Computed values

r2SCAN+D3(BJ) gives a neutral Te vacancy (site 1 of 3) in Sb2SSeTe in P1 (30-atom cell, from the pure elements) a ΔEf of 0.97 eV.
HISS gives an As dopant on a S site (AsS) in SiSSe in C2/m, No. 12 (6.25% As) a computed max. energy gap near EF of 2.132 eV, a computed HOMO-LUMO gap of 2.132 eV, a net magnetic moment of the simulation cell (spin only) of 1 μB and a maximum atom-resolved spin moment of 0.407 μB.
r2SCAN+D3(BJ)-ATM predicts that the (110) face of AgZn4 in I4/m, No. 87 (4.3 Å film) has a work function of 4.27 eV.
SevenNet-l3i5 (machine-learned potential) gives a neutral Ag-on-Rh antisite defect (AgRh) in AgRhF4 in P2_1/c, No. 14 (24-atom cell, from the pure elements) a ΔEf of 0.93 eV.
PET-OMat-S (machine-learned potential) predicts that PbCdSn2Te3Se in Pmmm (remark: doubtful: the cell and its end members may not have kept one structure) has a ΔH_mix relative to PbCdSn2Se4 (Pmmm) and PbCdSn2Te4 (Pmmm) of 9.761 meV/atom.
DFT-PBEsol gives the (11-20) face of RuRh2Co in R-3m, No. 166 (7.9 Å film) a work function of 4.47 eV.
DFT-HSE06 predicts that the (11-20) face of BeZn4S3Te2 in R3m, No. 160 (7.9 Å film) has an E_vac − E_CBM of 3.05 eV.
DFT-PBEsol gives VMo in Fd-3m, No. 227 a softest optical mode frequency at q = 0 (negative if unstable) of 237.7 1/cm.